Calculated properties

gaseous NiI2, 10 Pa diluted in 100 Pa N2 / unimolecular rate theory on CCSD(T)//PBE0-D3(BJ) (remark: the same calculation in ωB97M-V missed its lab check on main-group rates; the program warned about an electronic state; spin-orbit coupling is treated only roughly) / log10 of an upper bound on the total one-step unimolecular decomposition rate in s⁻¹ at 100 °C -22.2 / log10 of an upper bound on the total one-step unimolecular decomposition rate in s⁻¹ at 200 °C -15.4 / log10 of an upper bound on the total one-step unimolecular decomposition rate in s⁻¹ at 300 °C -11.0 / log10 of an upper bound on the total one-step unimolecular decomposition rate in s⁻¹ at 400 °C -7.9 / conservative (lower-bound) decomposition temperature, total one-step unimolecular rate of 0.01 s⁻¹ 760 °C